Computed values

r²SCAN gives interstitial O near the interface of SiO$_2$ on Si$_{0.5}$Ge$_{0.5}$(001) strained to Si (0.8-Å depth in Si$_{0.5}$Ge$_{0.5}$ relative to interface 2, 2 Si first neighbours at q = 0 versus 2 at q = -2) (remark: one site in one model; shallow levels aren't counted; the defect moves or rebonds away from this site) a thermodynamically stable charge state for all Fermi levels in the Si$_{0.5}$Ge$_{0.5}$ gap of 0.00 e.